Calculated properties

- surface reaction CH2C(ads) + O(ads) → CHC(ads) + OH(ads) on Ru(0001): RPBE//rev-vdW-DF2 (remark: not checked against measurements) reaction energy (each species adsorbed separately) 0.72 eV
- Si(100)-2×1 fully covered by H-Si-Si-H dimers, recoil ejection of Si from the surface, kick along the outward normal to the Si atom, which has 4 Si-Si bonds to the surface and lies 2.61 Å below the highest atom, 1.18 nm² cell at 0 K: RPBE on r²SCAN geometries (remark: the same calculation in r2SCAN missed its lab check on differences between elements' cohesive energies) frozen-atom removal energy (to take neutral Si far away with every atom frozen) 8.37 eV
- InGaZnO4 with an amorphous structure, Zn atom (bonded to 4 O and 1 H; to 4 O without the defect; 1.82 Å from the defect) at interstitial H (charge -1; as H on metal; nearest metals Ga at 1.6 Å, Zn at 1.8 Å, Zn at 2.9 Å, Ga at 3.1 Å and Zn at 3.5 Å): HSE06 on r²SCAN geometries (remark: such values missed their lab check; a learned potential made the glass; usually not the lowest form at this charge; includes a lasting rearrangement of the glass; the sign means little, as η is near 1) quadrupole coupling C_Q of ⁶⁷Zn -13.0 MHz
- clean (0001)-oriented α-Al2O3 surface, F atom (in C5HF6O2; bonded to C; one of 6 alike) of reacted hexafluoroacetylacetone (enol) (split into C5HF6O2 (on Al) and H (on O)), surface concentration Γ = 0.73 nm⁻²: r²SCAN ΔSCF on r²SCAN+rVV10 geometries (remark: its lab check passed, but had no case like this; other products may be lower) core-level F 1s binding energy (from the vacuum level of the adsorbate-free surface, calibrated to one measured line) 693.80 eV
- amorphous oxide of In and Zn in the atomic ratio 1:3, In atom (with a share of the trapped electrons; neighbours O at 2.12, 2.14, 2.27 and 2.38 Å; nearest metal Zn at 2.61 Å; 5.52 Å from the defect) at interstitial H (charge -1; as a hydroxyl; nearest metals In at 2.3 Å, Zn at 2.4 Å, Zn at 2.6 Å, In at 2.7 Å and Zn at 2.7 Å): r²SCAN (remark: such values missed their lab check, which had only other elements; a learned potential made the glass; it may ionize in a larger cell; metals trap two of the electrons, and in HSE06 such forms are almost never as stable as charge +1) quadrupole coupling C_Q of ¹¹⁵In -216 MHz, field-gradient asymmetry η 0.72
- Ir(111) surface with a 1/4 ML (2×2) oxygen overlayer in fcc hollow sites, surface Ir atom (bonded to H and 9 Ir; 1.2 Å below the adsorbate-free surface's top heavy atom) beside intact adsorbed SiHMe3, surface concentration Γ = 0.98 nm⁻²: PBEsol ΔSCF on r²SCAN+rVV10 geometries (remark: its lab check passed, but had no case like this; at best metastable, as a reacted form is lower) core-level Ir 4f7/2 binding energy (from the Fermi level, calibrated to one measured line) 60.47 eV, core-level Ir 4f7/2 binding-energy shift (relative to the substrate's own line) -0.34 eV
- the gas-phase dissociation SbMe2(NHMe)⁺ → SbMe(NHMe) + CH3⁺: ωB97M-V//ωB97X-D3(BJ) (remark: not checked against measurements) dissociation energy at 0 K 4.61 eV
- MoO/Mo(111) adsorption system: rev-vdW-DF2 (remark: this method missed its lab check) formation energy (against Mo(s), H2O(g) and H2(g)) -1.32 eV
- interstitial H at the Σ5 (210)[001] symmetric tilt grain boundary in CsCl-type NiAl, one solute atom per 0.73 nm²: r²SCAN (remark: not checked against measurements) segregation energy from an interstitial site in bulk NiAl (negative if bound) (most stable site) -0.69 eV
- clean InP(110) slab, O atom (bonded to P and 2 In of the surface) of reacted O3 (split into 3 × O (on In and P)), surface concentration Γ = 0.68 nm⁻²: r²SCAN ΔSCF on r²SCAN+rVV10 geometries (remark: its lab check passed, but had no case like this; other products may be lower) core-level O 1s binding energy (from the vacuum level of the adsorbate-free surface, calibrated to one measured line) 535.73 eV
- pristine W(110), reaction Mo(NtBu)2(NMe2)2 → Mo(NtBu)2(NMe2)* + NMe2* (Mo(NtBu)2(NMe2)2 = bis(tert-butylimido)bis(dimethylamido)molybdenum) at a full inhibitor layer of butanethiol (bound by BuSH → C4H9* + S* + ½ H2; 2.7 per nm²), less one molecule per cell,, 1.48 nm² supercell, gas pressure 10 Pa: transition-state theory on r²SCAN+rVV10 (remark: not checked against measurements; with estimated vibrations) Arrhenius activation energy of the reaction from the adsorbed state (250 °C) 0.37 eV, log10 of the prefactor of the reaction from the adsorbed state in s⁻¹ (250 °C) 9.3, log10 of the rate constant of the reaction from the adsorbed state in s⁻¹ (250 °C) 5.8, log10 of the reverse rate constant in s⁻¹ (250 °C) 11.8, log10 of the forward rate per site in s⁻¹, ignoring the reverse reaction (250 °C) -0.5
- H3O⁺-mediated hydrolysis of the Si–C bond of the SiC or SiCO model cluster Si(CH2SiH3)2(OH)-CH2SiH3 in water, with 3 extra water molecules treated explicitly, 1 mol L⁻¹ etchant, via a dissociative pathway: r²SCAN-D4/SMD//B3LYP-D4 (remark: this method missed its lab check; the change with temperature is unreliable; probably too high, as the hydronium must stay beside the bond) log10 of the Eyring rate per bond in s⁻¹ (80 °C, 1 mol/L of etchant) -9.9, log10 of the Eyring rate per bond in s⁻¹ (160 °C, 1 mol/L of etchant) -7.5
- SiH4 adsorption on GaN(0001) covered by NH2 on 0.75 and NH3 on 0.25 of the top Ga atoms, 0.95 intact molecules per nm²: RPA+rSE@PBEsol//r²SCAN+rVV10 (remark: not checked against measurements; the slab has an unscreened polarization field) adsorption energy (negative if bound) -0.20 eV
- SiO2 (amorphous, low density), one Cl2 molecule, single-cell bottleneck in a ring containing 10 silicon and 10 oxygen atoms, center-to-nearest-atom distance 2.78 Å in the pristine glass, closest approach 2.86 Å between Cl and O, evaluated at the transition state: r²SCAN+rVV10 (remark: the glass is a bond-switching model) Bader charge of the molecule 0.01 e, bond length in the molecule 1.978 Å, largest displacement of an atom of the glass 0.26 Å, strain energy of the glass 0.13 eV
- a-Ta2O5 with an OH site density of 4.7 sites/nm², acetic acid adsorbed, 1.27 nm² periodic slab model: transition-state theory on ωB97M-V//r²SCAN+rVV10 (remark: not checked against measurements; one patch of a glass that a learned potential made; the slab has a lower form) Arrhenius activation energy of molecular desorption (250 °C) 1.48 eV, log10 of the rate constant of molecular desorption in s⁻¹ (150 °C) 0.5, log10 of the rate constant of molecular desorption in s⁻¹ (250 °C) 3.9, log10 of the rate constant of molecular desorption in s⁻¹ (350 °C) 6.2, log10 of the rate constant of molecular desorption in s⁻¹ (450 °C) 7.8
- added Au atom in a-TiN, optimized from starting points in the largest free-volume pockets, avg. over sites: r²SCAN (remark: a learned potential made the glass) Bader charge of Au (at the easiest hop's saddle) -0.77 e, Bader volume of Au (at the easiest hop's saddle) 22.7 Å³, magnetic moment of Au (at the easiest hop's saddle) 0.0 μB, distance from Au to its nearest atom (at the easiest hop's saddle) 2.33 Å
- Cu in Fm-3m, Ti-B pair (Ti on Cu's site and interstitial B), 108-site supercell, 2.59 Å apart, sharing 3 host neighbours, B beside 6 Cu: PBEsol on rescaled r²SCAN geometries (remark: not checked against measurements; the lone B has another site of nearly the same energy) binding energy (positive if they attract) 0.242 eV
- the reaction CH3CH2CH2CH3* → CH3CH2CH2CH2* + H* on Rh(211): RPBE//rev-vdW-DF2 (remark: the reactant is unbound in this method, so this means little) activation barrier from the adsorbed reactant 0.77 eV
- germanium telluride in R3m, No. 160, polar rhombohedral structure, in tension along [10-10], other stresses relaxed: r²SCAN (remark: not checked against measurements; the functionals may not fail in the same way; the crystal gives way abruptly) engineering tensile strain at the peak stress 2.1 %
- amorphous In-Ga-Zn oxide (In:Ga:Zn = 1:3:2), O atom (bonded to 3 Ga and 1 Zn at 1.86 to 2.09 Å), defect-free, quenched sample 5: r²SCAN (remark: such values missed their lab check; a learned potential made the glass) quadrupole coupling C_Q of ¹⁷O -2.07 MHz, field-gradient asymmetry η 0.88
- aqueous Si-Br bond breaking on post-halogen-etch Si (Si(SiH3)3-Br cluster) with HF as the attacking species, 3 extra explicit H2O, [etchant] = 1 M, associative pathway: LC-ωPBE-D3(BJ)/SMD//B3LYP-D4 (remark: this method missed its lab check; no saddle was found, so a constrained structure stands in for it) Gibbs energy of the second transition state relative to the separated reactants (Si-Br breaks, 25 °C) 46.5 kJ/mol
- amorphous HfO2 between TaN(001) electrodes with 4.8 more O per nm², O atom (bonded to 3 Hf at 2.09 to 2.15 Å; 1.9 Å from the defect's centre; 4.3 Å into the amorphous HfO2 from the electrode's outer plane) at an O vacancy (3.8 Å into the amorphous HfO2 from the electrode's outer plane) in a stack: LAK ΔSCF on r²SCAN geometries (remark: atoms' shifts narrowly missed their lab check; one small model of the interface; the stack has a lower, rebuilt form; the shift's zero is unsure by a few tenths of an eV) core-level O 1s binding-energy shift (relative to the mean line 3 to 5.5 Å from the metal in the amorphous HfO2 without the defect) 0.76 eV
- wurtzite AlN alloyed with Zn and Zr at 4.17% and 4.17% of the cation sites, respectively, fully relaxed, single Al44Zn2Zr2N48 SQS: r²SCAN+rVV10 (remark: this method missed its lab check) electromechanical coupling kt² 8.0 %
- gaseous Ru(CH2CHCHCH2)(PhEt), 10 Pa in 100 Pa of N2, PhEt: ethylbenzene: unimolecular rate theory on CCSD(T)//PBE0-D3(BJ) (remark: the same calculation in ωB97M-V missed its lab check on main-group rates) log10 of an upper bound on the total one-step unimolecular decomposition rate in s⁻¹ (100 °C) -27.2, log10 of an upper bound on the total one-step unimolecular decomposition rate in s⁻¹ (200 °C) -17.3, log10 of an upper bound on the total one-step unimolecular decomposition rate in s⁻¹ (300 °C) -10.8, log10 of an upper bound on the total one-step unimolecular decomposition rate in s⁻¹ (400 °C) -6.3, temperature at which an upper bound on the total one-step unimolecular decomposition rate reaches 0.01 s⁻¹ 530 °C